Calculated properties

| Formula | Case | Method | Remark | Result |
|---|---|---|---|---|
| atomic oxygen incorporated interstitially just below the Si-terminated (111) facet of CoSi2 | adsorbate density 4.0 O nm⁻² (2/cell), lowest-energy position of the weakest-bound atom for depths from 2.58 to 5.16 Å, remaining adsorbates on the surface | rev-vdW-DF2 | a whole plane shifted sideways, so it may depend on the slab's size | height of the oxygen atom over the uppermost atoms of the pristine surface -3.61 angstrom; minimum O–Si interatomic distance 1.70 angstrom; minimum O–Co interatomic distance 1.88 angstrom; nearest-neighbor O–O distance between this atom and the rest of the layer 5.92 angstrom; net Bader charge of O -1.55 e |
| subsurface interstitial O under the Si-terminated C54-TiSi2(111) surface | axes a < b < c, the most weakly bound atom of an adsorbed layer of 10.3 O atoms/nm² (7 per cell), with the others left on the surface, most stable site 2.15 to 4.3 Å deep | rev-vdW-DF2 | the clean surface is partly reconstructed | height of the oxygen atom over the uppermost atoms of the pristine surface -3.75 angstrom; minimum O–Si interatomic distance 1.74 angstrom; minimum O–Ti interatomic distance 1.98 angstrom; nearest-neighbor O–O distance between this atom and the rest of the layer 3.88 angstrom; net Bader charge of O -1.62 e |
| O in place of one Al atom in the top plane of the Al-terminated NiAl(100) surface | O relaxes off the site | rev-vdW-DF2 | metastable, as the impurity lies over 1 eV lower away from the site | height of the oxygen atom over the uppermost atoms of the pristine surface 0.11 angstrom; O offset from the lattice site 1.35 angstrom; minimum O–Al interatomic distance 1.74 angstrom; minimum O–Ni interatomic distance 2.05 angstrom; net Bader charge of O -1.29 e; Δr_max (host atoms) 0.25 angstrom |
| O in place of one Ta atom 3.7 Å below the N-terminated ε-TaN(10-11) surface | O relaxes off the site | rev-vdW-DF2 | metastable, as a structure with a displaced host atom lies over 1 eV lower | height of the oxygen atom over the uppermost atoms of the pristine surface -4.47 angstrom; O offset from the lattice site 1.92 angstrom; minimum O–Ta interatomic distance 1.98 angstrom; minimum O–N interatomic distance 2.39 angstrom; net Bader charge of O -1.10 e; Δr_max (host atoms) 0.28 angstrom |
| interstitial oxygen just below the rhodium (111) surface | 1.8 O atoms/nm², lowest-energy site 2.15–4.3 Å below the surface | rev-vdW-DF2 | - | height of the oxygen atom over the uppermost atoms of the pristine surface -2.72 angstrom; minimum O–Rh interatomic distance 1.89 angstrom; net Bader charge of O -0.81 e |
| transition state for diffusion of O into the ferromagnetic Co(0001) surface | 2.1 oxygen atoms nm⁻², on the path linking the energetically preferred shallow (≤ 2.15 Å) and deeper (2.15–4.3 Å) subsurface positions | rev-vdW-DF2 | - | height of the oxygen atom over the uppermost atoms of the pristine surface -1.90 angstrom; minimum O–Co interatomic distance 1.72 angstrom; net Bader charge of O -0.94 e; change in the slab's magnetic moment -0.4 μB |
| substitutional O at a top-layer Si site of the Si-terminated ZrSi2(021) surface | axes c < a < b, O relaxes off the site | rev-vdW-DF2 | - | height of the oxygen atom over the uppermost atoms of the pristine surface 0.21 angstrom; O offset from the lattice site 2.18 angstrom; minimum O–Si interatomic distance 1.74 angstrom; net Bader charge of O -1.44 e; Δr_max (host atoms) 0.22 angstrom |
| Si-terminated tetragonal WSi2(112) surface with one Si atom at 4.4 Å depth replaced by O | O displaced from the lattice site after relaxation | rev-vdW-DF2 | - | height of the oxygen atom over the uppermost atoms of the pristine surface -2.74 angstrom; O offset from the lattice site 1.67 angstrom; minimum O–Si interatomic distance 1.71 angstrom; net Bader charge of O -1.38 e; Δr_max (host atoms) 0.58 angstrom |